DFT results

Q: What does DD-PBE0 on HSE06 geometries give for the (C_Si–P_Si) defect complex in beta-Si3N4 (charge 0, spin 1/2, about C1 symmetry, nucleus: Si with 4 N at 1.73 to 1.77 Å, 3.0 Å from the atom with the most spin) (remark: the isotropic part lacks core polarization)?
A: The isotropic HFCC of ²⁹Si is -73.0 MHz and the ²⁹Si dipolar hyperfine coupling T (A∥ = a_iso + 2T) is -4.02 MHz.

Task: estimate the PBEsol on HSE06 geometries result for B on Si's site next to interstitial Fe in diamond cubic Si (Fd-3m) (charge +1, spin 2, about Cs symmetry, nucleus: Si with 4 Si at 2.36 to 2.40 Å and 1 Fe at 2.87 Å, 2.87 Å from the atom with the most spin, mean of 2 alike) (remark: the isotropic part lacks core polarization).
Answer: isotropic HFCC of ²⁹Si -6.05 MHz and ²⁹Si dipolar hyperfine coupling T (A∥ = a_iso + 2T) -0.68 MHz

Task: estimate the PBEsol on HSE06 geometries result for the point defect W_Si in 4H-SiC (#186) (4H polytype, charge +1, spin 1/2, on the quasi-cubic site of Si, about Cs symmetry, nucleus: Si with 4 C at 1.88 to 1.89 Å, 3.18 Å from the atom with the most spin) (remark: the isotropic part lacks core polarization).
Answer: isotropic HFCC of ²⁹Si -65.4 MHz and ²⁹Si dipolar hyperfine coupling T (A∥ = a_iso + 2T) -4.12 MHz

Task: estimate the hybrid DFT (HSE06) result for O on N's site in Si2N2O (Cmc21) (charge -2, spin 1/2, about C1 symmetry, nucleus: Si with 2 O at 1.66 to 1.78 Å and 2 N at 1.80 to 1.82 Å, with the most spin) (remark: this charge is never the stable one; the isotropic part lacks core polarization).
Answer: isotropic HFCC of ²⁹Si -539 MHz and ²⁹Si dipolar hyperfine coupling T (A∥ = a_iso + 2T) -28.7 MHz

Task: estimate the DD-PBE0 on HSE06 geometries result for the point defect C_O in alpha-quartz SiO2 (charge +1, spin 1/2, about C1 symmetry, nucleus: Si with 4 O at 1.59 to 1.67 Å, 2.84 Å from the atom with the most spin) (remark: this charge is never the stable one; the isotropic part lacks core polarization).
Answer: isotropic HFCC of ²⁹Si 4.96 MHz and ²⁹Si dipolar hyperfine coupling T (A∥ = a_iso + 2T) 0.64 MHz